Calculated properties

bond scission of adsorbed NH₂N that gives NHN* and H* on rhodium (100)
functional: harmonic transition-state theory on RPBE//rev-vdW-DF2
log10 of the forward rate coefficient in s⁻¹ at 200 °C: 3.9
log10 of the forward rate coefficient in s⁻¹ at 300 °C: 5.3
log10 of the forward rate coefficient in s⁻¹ at 400 °C: 6.2
log10 of the site-normalized backward rate constant in s⁻¹ at unit coverages, 300 °C: 1.0

H-elimination step cyclo[CH(CH₂CH₃)CH₂CH₂CH₂CH₂]* → cyclo[C(CH₂CH₃)CH₂CH₂CH₂CH₂]* + H* on a CoSi₂(110) slab with Co/Si termination
functional: harmonic transition-state theory on RPBE//rev-vdW-DF2
remark: the reactant is unbound in this method, so this means little
log10 of the forward rate coefficient in s⁻¹ at 200 °C: -1.8
log10 of the forward rate coefficient in s⁻¹ at 300 °C: 0.7
log10 of the forward rate coefficient in s⁻¹ at 400 °C: 2.5

reaction Ru(dmbd)(CO)3* → Ru(dmbd)(CO)2* + CO* on Ru(0001) precovered with 10.1 H per nm², 1.59 nm² cell, dmbd: 2,3-dimethylbutadiene
functional: harmonic transition-state theory on rev-vdW-DF2
remark: this method missed its lab check on clean surfaces' barriers; a ligand is bound by another atom than usual; the search may have missed a lower arrangement of the layer; may be too fast, as any rise to the separated fragments isn't counted
log10 of the forward rate coefficient in s⁻¹ at 200 °C: 11.1
log10 of the forward rate coefficient in s⁻¹ at 300 °C: 11.5
log10 of the forward rate coefficient in s⁻¹ at 400 °C: 11.8

bond scission of adsorbed N₂H₄ that gives NH₂NH* and H* on iridium (100)
functional: harmonic transition-state theory on rev-vdW-DF2
remark: this method missed its lab check on barriers
log10 of the forward rate coefficient in s⁻¹ at 200 °C: 8.0
log10 of the forward rate coefficient in s⁻¹ at 300 °C: 8.9
log10 of the forward rate coefficient in s⁻¹ at 400 °C: 9.5
log10 of the site-normalized backward rate constant in s⁻¹ at unit coverages, 300 °C: 4.6
log10 of the fraction of gas-phase collisions with the surface that lead to reaction at 300 °C: 0.0

surface step AlH(CH₃)₂(ads) → AlH(CH₃)(ads) + CH₃(ads) on Al/Ni-terminated NiAl(110) with a preadsorbed CH₂CHCH₂ coverage of 3.2 nm⁻², A = 0.94 nm²
functional: harmonic transition-state theory on optB88-vdW//rev-vdW-DF2
remark: the same calculation in rev-vdW-DF2 missed its lab check on clean surfaces' barriers; the saddle has no imaginary mode on a rigid slab
log10 of the forward rate coefficient in s⁻¹ at 200 °C: 9.0
log10 of the forward rate coefficient in s⁻¹ at 300 °C: 9.7
log10 of the forward rate coefficient in s⁻¹ at 400 °C: 10.2
log10 of the site-normalized backward rate constant in s⁻¹ at unit coverages, 300 °C: 10.4
decadic logarithm of the reactive sticking coefficient at 300 °C in the absence of blocking by the layer: 0.0

SiBr₂(ads) → SiBr(ads) + Br(ads) on tetragonal MoSi₂(110) (Mo/Si termination)
functional: harmonic transition-state theory on rev-vdW-DF2
remark: this method missed its lab check on barriers
log10 of the forward rate coefficient in s⁻¹ at 200 °C: 8.4
log10 of the forward rate coefficient in s⁻¹ at 300 °C: 9.2
log10 of the forward rate coefficient in s⁻¹ at 400 °C: 9.7
log10 of the site-normalized backward rate constant in s⁻¹ at unit coverages, 300 °C: 8.3
log10 of the fraction of gas-phase collisions with the surface that lead to reaction at 300 °C: 0.0

the reaction CH3CHCH2N(CH3)CH3* → CH3CHCHN(CH3)CH3* + H* on Ni/Si-terminated NiSi(010) (axes b < a < c)
functional: harmonic transition-state theory on optB88-vdW//rev-vdW-DF2
remark: the same calculation in rev-vdW-DF2 missed its lab check on barriers; a much lower path may exist
log10 of the forward rate coefficient in s⁻¹ at 200 °C: 2.8
log10 of the forward rate coefficient in s⁻¹ at 300 °C: 4.9
log10 of the forward rate coefficient in s⁻¹ at 400 °C: 6.4
log10 of the site-normalized backward rate constant in s⁻¹ at unit coverages, 300 °C: 5.9

dissociation of adsorbed Si₂H₆ into 2 adsorbed SiH₃ on the Si-terminated NiSi₂(111) surface precovered with 9.5 Cl per nm², A = 1.15 nm²
functional: harmonic transition-state theory on RPBE//rev-vdW-DF2
remark: the surface itself rearranges; the layer rearranges into a higher form than its reference, and a lower one may exist; no saddle, and the path may rise further; the reactant is unbound in this method, so this means little
log10 of the forward rate coefficient in s⁻¹ at 200 °C: -30.6
log10 of the forward rate coefficient in s⁻¹ at 300 °C: -23.0
log10 of the forward rate coefficient in s⁻¹ at 400 °C: -17.6

the reaction Ti(CH3CH(CH3)O)* → Ti* + CH3CH(CH3)O* on Si/Ti-terminated C54-TiSi2(131) (axes a < b < c)
functional: harmonic transition-state theory on RPBE//rev-vdW-DF2
log10 of the forward rate coefficient in s⁻¹ at 200 °C: 6.8
log10 of the forward rate coefficient in s⁻¹ at 300 °C: 7.9
log10 of the forward rate coefficient in s⁻¹ at 400 °C: 8.6
log10 of the site-normalized backward rate constant in s⁻¹ at unit coverages, 300 °C: 12.2

Si₃H₈* dissociation into SiH₃SiHSiH₃* and H* on Si-terminated Mo₃Si(110) with 7.4 preadsorbed Br atoms per nm², A = 1.35 nm²
functional: harmonic transition-state theory on optB88-vdW//rev-vdW-DF2
remark: the same calculation in rev-vdW-DF2 missed its lab check on clean surfaces' barriers; it may split as it lands; the saddle has no imaginary mode on a rigid slab
log10 of the forward rate coefficient in s⁻¹ at 200 °C: -3.4
log10 of the forward rate coefficient in s⁻¹ at 300 °C: -1.1
log10 of the forward rate coefficient in s⁻¹ at 400 °C: 0.5

the reaction MoO2Br2* → MoO2Br* + Br* on Mo(321) precovered with 10.8 O per nm², 1.11 nm² cell
functional: harmonic transition-state theory on rev-vdW-DF2
remark: this method missed its lab check on clean surfaces' barriers; the layer rearranges into a higher form than its reference, and a lower one may exist; may be too fast, as any rise to the separated fragments isn't counted
log10 of the forward rate coefficient in s⁻¹ at 200 °C: 6.9
log10 of the forward rate coefficient in s⁻¹ at 300 °C: 7.9
log10 of the forward rate coefficient in s⁻¹ at 400 °C: 8.6
decadic logarithm of the reactive sticking coefficient at 300 °C in the absence of blocking by the layer: 0.0

I transfer to the surface (SiH₂I₂* → SiH₂I* + I*) on the Si-terminated (112) slab of tetragonal WSi₂ with a preadsorbed O layer of 12.9 atoms nm⁻², A = 1.24 nm²
functional: harmonic transition-state theory on optB88-vdW//rev-vdW-DF2
remark: the same calculation in rev-vdW-DF2 missed its lab check on clean surfaces' barriers; the surface itself rearranges; it may split as it lands; may include a further rebuilding of the surface; only an estimate, as no saddle converged
log10 of the forward rate coefficient in s⁻¹ at 200 °C: -3.0
log10 of the forward rate coefficient in s⁻¹ at 300 °C: -0.2
log10 of the forward rate coefficient in s⁻¹ at 400 °C: 1.8